With scalar-relativistic ωB97M-V, we obtain for an isolated neutral F–Br atom pair (lowest electronic state found, head-on collision, vs. center-of-mass energy) (remark: not checked against measurements) a minimum interatomic separation R_min in a collision at 1 eV of 1.393 Å, a minimum interatomic separation R_min in a collision at 3 eV of 1.334 Å, a minimum interatomic separation R_min in a collision at 10 eV of 1.211 Å, a minimum interatomic separation R_min in a collision at 30 eV of 1.051 Å, a minimum interatomic separation R_min in a collision at 100 eV of 0.846 Å and a minimum interatomic separation R_min in a collision at 300 eV of 0.644 Å.

With scalar-relativistic CCSD(T), we obtain for an isolated neutral Na–As atom pair (lowest electronic state found, head-on collision, vs. center-of-mass energy) (remark: not checked against measurements) a minimum interatomic separation R_min in a collision at 1 eV of 2.014 Å, a minimum interatomic separation R_min in a collision at 3 eV of 1.815 Å, a minimum interatomic separation R_min in a collision at 10 eV of 1.474 Å, a minimum interatomic separation R_min in a collision at 30 eV of 1.160 Å, a minimum interatomic separation R_min in a collision at 100 eV of 0.885 Å and a minimum interatomic separation R_min in a collision at 300 eV of 0.672 Å.

With scalar-relativistic Hartree-Fock, we obtain for an isolated neutral Si–Ru atom pair (lowest electronic state found, head-on collision, vs. center-of-mass energy) (remark: not checked against measurements) a minimum interatomic separation R_min in a collision at 1000 eV of 0.525 Å and a minimum interatomic separation R_min in a collision at 3000 eV of 0.3553 Å.

With scalar-relativistic LDA, we obtain for an isolated neutral H–Rb atom pair (lowest electronic state found, head-on collision, vs. center-of-mass energy) (remark: not checked against measurements) a minimum interatomic separation R_min in a collision at 1000 eV of 0.175 Å and a minimum interatomic separation R_min in a collision at 3000 eV of 0.0918 Å.

Calculations on an isolated pair of neutral Os atoms (lowest electronic state found, head-on collision, by centre-of-mass energy) with scalar-relativistic PBE0 (remark: not checked against measurements) yield a minimum interatomic separation R_min in a collision at 300 eV of 0.994 Å, a minimum interatomic separation R_min in a collision at 1000 eV of 0.768 Å and a minimum interatomic separation R_min in a collision at 3000 eV of 0.583 Å.

With scalar-relativistic PBE0, we obtain for an isolated neutral Ar–Pt atom pair (lowest electronic state found, head-on collision, vs. center-of-mass energy) (remark: not checked against measurements) a minimum interatomic separation R_min in a collision at 300 eV of 0.846 Å, a minimum interatomic separation R_min in a collision at 1000 eV of 0.614 Å and a minimum interatomic separation R_min in a collision at 3000 eV of 0.4325 Å.

Calculations on an isolated neutral Sc–Te atom pair (lowest electronic state found, head-on collision, vs. center-of-mass energy) with scalar-relativistic r2SCAN (remark: not checked against measurements) yield a minimum interatomic separation R_min in a collision at 1 eV of 1.927 Å, a minimum interatomic separation R_min in a collision at 3 eV of 1.856 Å, a minimum interatomic separation R_min in a collision at 10 eV of 1.690 Å, a minimum interatomic separation R_min in a collision at 30 eV of 1.449 Å, a minimum interatomic separation R_min in a collision at 100 eV of 1.144 Å and a minimum interatomic separation R_min in a collision at 300 eV of 0.863 Å.

Calculations on an isolated neutral Sr–Bi atom pair (lowest electronic state found, head-on collision, vs. center-of-mass energy) with scalar-relativistic CCSD(T) (remark: not checked against measurements; lacks spin-orbit coupling, which matters here; less sure, as one determinant describes the pair poorly) yield a minimum interatomic separation R_min in a collision at 1 eV of 2.496 Å.

With scalar-relativistic Hartree-Fock, we obtain for an isolated neutral Be–Pd atom pair (lowest electronic state found, head-on collision, vs. center-of-mass energy) (remark: not checked against measurements) a minimum interatomic separation R_min in a collision at 1 eV of 1.520 Å, a minimum interatomic separation R_min in a collision at 3 eV of 1.400 Å, a minimum interatomic separation R_min in a collision at 10 eV of 1.205 Å, a minimum interatomic separation R_min in a collision at 30 eV of 0.999 Å, a minimum interatomic separation R_min in a collision at 100 eV of 0.766 Å and a minimum interatomic separation R_min in a collision at 300 eV of 0.550 Å.

With scalar-relativistic r2SCAN, we obtain for an isolated neutral Fe–Sr atom pair (lowest electronic state found, head-on collision, vs. center-of-mass energy) (remark: not checked against measurements) a minimum interatomic separation R_min in a collision at 1 eV of 1.888 Å, a minimum interatomic separation R_min in a collision at 3 eV of 1.695 Å, a minimum interatomic separation R_min in a collision at 10 eV of 1.478 Å, a minimum interatomic separation R_min in a collision at 30 eV of 1.255 Å, a minimum interatomic separation R_min in a collision at 100 eV of 1.008 Å and a minimum interatomic separation R_min in a collision at 300 eV of 0.800 Å.

Calculations on an isolated pair of neutral S and Se atoms (lowest electronic state found, head-on collision, by centre-of-mass energy) with scalar-relativistic r2SCAN (remark: not checked against measurements) yield a minimum interatomic separation R_min in a collision at 1000 eV of 0.514 Å and a minimum interatomic separation R_min in a collision at 3000 eV of 0.3392 Å.

Calculations on an isolated pair of neutral Al and Sn atoms (lowest electronic state found, head-on collision, by centre-of-mass energy) with scalar-relativistic ωB97M-V (remark: not checked against measurements) yield a minimum interatomic separation R_min in a collision at 1 eV of 1.975 Å, a minimum interatomic separation R_min in a collision at 3 eV of 1.836 Å, a minimum interatomic separation R_min in a collision at 10 eV of 1.592 Å, a minimum interatomic separation R_min in a collision at 30 eV of 1.313 Å, a minimum interatomic separation R_min in a collision at 100 eV of 1.018 Å and a minimum interatomic separation R_min in a collision at 300 eV of 0.784 Å.

Calculations on an isolated neutral Mn–Pb atom pair (lowest electronic state found, head-on collision, vs. center-of-mass energy) with scalar-relativistic r2SCAN (remark: not checked against measurements; lacks spin-orbit coupling, which matters here) yield a minimum interatomic separation R_min in a collision at 1 eV of 2.017 Å, a minimum interatomic separation R_min in a collision at 3 eV of 1.903 Å, a minimum interatomic separation R_min in a collision at 10 eV of 1.694 Å, a minimum interatomic separation R_min in a collision at 30 eV of 1.450 Å and a minimum interatomic separation R_min in a collision at 100 eV of 1.158 Å.

Calculations on an isolated neutral Sb–Hf atom pair (lowest electronic state found, head-on collision, vs. center-of-mass energy) with scalar-relativistic MP2 (remark: not checked against measurements; lacks spin-orbit coupling, which matters here) yield a minimum interatomic separation R_min in a collision at 1 eV of 2.021 Å, a minimum interatomic separation R_min in a collision at 3 eV of 1.939 Å, a minimum interatomic separation R_min in a collision at 10 eV of 1.769 Å, a minimum interatomic separation R_min in a collision at 30 eV of 1.535 Å and a minimum interatomic separation R_min in a collision at 100 eV of 1.245 Å.

With scalar-relativistic CCSD(T), we obtain for an isolated neutral Br–In atom pair (lowest electronic state found, head-on collision, vs. center-of-mass energy) (remark: not checked against measurements) a minimum interatomic separation R_min in a collision at 1000 eV of 0.668 Å and a minimum interatomic separation R_min in a collision at 3000 eV of 0.4718 Å.

With scalar-relativistic Hartree-Fock, we obtain for an isolated pair of neutral Br and Re atoms (lowest electronic state found, head-on collision, by centre-of-mass energy) (remark: not checked against measurements) a minimum interatomic separation R_min in a collision at 300 eV of 0.927 Å, a minimum interatomic separation R_min in a collision at 1000 eV of 0.683 Å and a minimum interatomic separation R_min in a collision at 3000 eV of 0.505 Å.

With scalar-relativistic Hartree-Fock, we obtain for an isolated pair of neutral Fe and Pd atoms (lowest electronic state found, head-on collision, by centre-of-mass energy) (remark: not checked against measurements) a minimum interatomic separation R_min in a collision at 1 eV of 1.985 Å, a minimum interatomic separation R_min in a collision at 3 eV of 1.821 Å, a minimum interatomic separation R_min in a collision at 10 eV of 1.585 Å, a minimum interatomic separation R_min in a collision at 30 eV of 1.333 Å, a minimum interatomic separation R_min in a collision at 100 eV of 1.042 Å and a minimum interatomic separation R_min in a collision at 300 eV of 0.812 Å.

Calculations on an isolated neutral V–Xe atom pair (lowest electronic state found, head-on collision, vs. center-of-mass energy) with scalar-relativistic CCSD(T) (remark: not checked against measurements) yield a minimum interatomic separation R_min in a collision at 1 eV of 2.419 Å, a minimum interatomic separation R_min in a collision at 3 eV of 2.104 Å, a minimum interatomic separation R_min in a collision at 10 eV of 1.778 Å, a minimum interatomic separation R_min in a collision at 30 eV of 1.474 Å, a minimum interatomic separation R_min in a collision at 100 eV of 1.151 Å and a minimum interatomic separation R_min in a collision at 300 eV of 0.879 Å.

Calculations on an isolated neutral Cs–Cs atom pair (lowest electronic state found, head-on collision, vs. center-of-mass energy) with scalar-relativistic LDA (remark: not checked against measurements) yield a minimum interatomic separation R_min in a collision at 1 eV of 2.820 Å, a minimum interatomic separation R_min in a collision at 3 eV of 2.500 Å, a minimum interatomic separation R_min in a collision at 10 eV of 2.125 Å, a minimum interatomic separation R_min in a collision at 30 eV of 1.774 Å, a minimum interatomic separation R_min in a collision at 100 eV of 1.382 Å and a minimum interatomic separation R_min in a collision at 300 eV of 1.045 Å.

With scalar-relativistic Hartree-Fock, we obtain for an isolated neutral Br–Rb atom pair (lowest electronic state found, head-on collision, vs. center-of-mass energy) (remark: not checked against measurements) a minimum interatomic separation R_min in a collision at 1000 eV of 0.623 Å and a minimum interatomic separation R_min in a collision at 3000 eV of 0.4389 Å.

With scalar-relativistic MP2, we obtain for an isolated neutral Sc–In atom pair (lowest electronic state found, head-on collision, vs. center-of-mass energy) (remark: not checked against measurements) a minimum interatomic separation R_min in a collision at 3000 eV of 0.4133 Å.

Calculations on an isolated pair of neutral P and La atoms (lowest electronic state found, head-on collision, by centre-of-mass energy) with scalar-relativistic r2SCAN (remark: not checked against measurements) yield a minimum interatomic separation R_min in a collision at 300 eV of 0.823 Å, a minimum interatomic separation R_min in a collision at 1000 eV of 0.572 Å and a minimum interatomic separation R_min in a collision at 3000 eV of 0.387 Å.

With scalar-relativistic LDA, we obtain for an isolated neutral Ga–Xe atom pair (lowest electronic state found, head-on collision, vs. center-of-mass energy) (remark: not checked against measurements) a minimum interatomic separation R_min in a collision at 1000 eV of 0.655 Å and a minimum interatomic separation R_min in a collision at 3000 eV of 0.4649 Å.

Calculations on an isolated neutral Pd–Hf atom pair (lowest electronic state found, head-on collision, vs. center-of-mass energy) with scalar-relativistic CCSD(T) (remark: not checked against measurements) yield a minimum interatomic separation R_min in a collision at 300 eV of 0.942 Å, a minimum interatomic separation R_min in a collision at 1000 eV of 0.717 Å and a minimum interatomic separation R_min in a collision at 3000 eV of 0.529 Å.

Calculations on an isolated pair of neutral Ca and Y atoms (lowest electronic state found, head-on collision, by centre-of-mass energy) with scalar-relativistic r2SCAN (remark: not checked against measurements) yield a minimum interatomic separation R_min in a collision at 1 eV of 2.280 Å, a minimum interatomic separation R_min in a collision at 3 eV of 2.007 Å, a minimum interatomic separation R_min in a collision at 10 eV of 1.684 Å, a minimum interatomic separation R_min in a collision at 30 eV of 1.394 Å, a minimum interatomic separation R_min in a collision at 100 eV of 1.076 Å and a minimum interatomic separation R_min in a collision at 300 eV of 0.816 Å.

Calculations on an isolated neutral Na–In atom pair (lowest electronic state found, head-on collision, vs. center-of-mass energy) with scalar-relativistic ωB97M-V (remark: not checked against measurements) yield a minimum interatomic separation R_min in a collision at 1000 eV of 0.508 Å and a minimum interatomic separation R_min in a collision at 3000 eV of 0.3382 Å.

With scalar-relativistic MP2, we obtain for an isolated pair of neutral Kr and Hg atoms (lowest electronic state found, head-on collision, by centre-of-mass energy) (remark: not checked against measurements) a minimum interatomic separation R_min in a collision at 1 eV of 2.570 Å, a minimum interatomic separation R_min in a collision at 3 eV of 2.223 Å, a minimum interatomic separation R_min in a collision at 10 eV of 1.845 Å, a minimum interatomic separation R_min in a collision at 30 eV of 1.529 Å, a minimum interatomic separation R_min in a collision at 100 eV of 1.216 Å and a minimum interatomic separation R_min in a collision at 300 eV of 0.963 Å.

With scalar-relativistic MP2, we obtain for an isolated pair of neutral O and I atoms (lowest electronic state found, head-on collision, by centre-of-mass energy) (remark: not checked against measurements) a minimum interatomic separation R_min in a collision at 1 eV of 1.496 Å, a minimum interatomic separation R_min in a collision at 3 eV of 1.438 Å, a minimum interatomic separation R_min in a collision at 10 eV of 1.317 Å, a minimum interatomic separation R_min in a collision at 30 eV of 1.154 Å, a minimum interatomic separation R_min in a collision at 100 eV of 0.931 Å and a minimum interatomic separation R_min in a collision at 300 eV of 0.695 Å.

With scalar-relativistic r2SCAN, we obtain for an isolated neutral H–Ta atom pair (lowest electronic state found, head-on collision, vs. center-of-mass energy) (remark: not checked against measurements; lacks spin-orbit coupling, which matters here) a minimum interatomic separation R_min in a collision at 1 eV of 1.214 Å, a minimum interatomic separation R_min in a collision at 3 eV of 1.134 Å, a minimum interatomic separation R_min in a collision at 10 eV of 0.969 Å, a minimum interatomic separation R_min in a collision at 30 eV of 0.764 Å and a minimum interatomic separation R_min in a collision at 100 eV of 0.542 Å.

Calculations on an isolated neutral C–Tl atom pair (lowest electronic state found, head-on collision, vs. center-of-mass energy) with scalar-relativistic r2SCAN (remark: not checked against measurements) yield a minimum interatomic separation R_min in a collision at 300 eV of 0.672 Å, a minimum interatomic separation R_min in a collision at 1000 eV of 0.461 Å and a minimum interatomic separation R_min in a collision at 3000 eV of 0.3051 Å.

With scalar-relativistic LDA, we obtain for an isolated neutral V–Rb atom pair (lowest electronic state found, head-on collision, vs. center-of-mass energy) (remark: not checked against measurements) a minimum interatomic separation R_min in a collision at 1 eV of 2.019 Å, a minimum interatomic separation R_min in a collision at 3 eV of 1.829 Å, a minimum interatomic separation R_min in a collision at 10 eV of 1.582 Å, a minimum interatomic separation R_min in a collision at 30 eV of 1.331 Å, a minimum interatomic separation R_min in a collision at 100 eV of 1.049 Å and a minimum interatomic separation R_min in a collision at 300 eV of 0.807 Å.

Calculations on an isolated neutral V–Cr atom pair (lowest electronic state found, head-on collision, vs. center-of-mass energy) with scalar-relativistic Hartree-Fock (remark: not checked against measurements) yield a minimum interatomic separation R_min in a collision at 10 eV of 1.464 Å, a minimum interatomic separation R_min in a collision at 30 eV of 1.153 Å, a minimum interatomic separation R_min in a collision at 100 eV of 0.888 Å, a minimum interatomic separation R_min in a collision at 300 eV of 0.691 Å, a minimum interatomic separation R_min in a collision at 1000 eV of 0.505 Å and a minimum interatomic separation R_min in a collision at 3000 eV of 0.338 Å.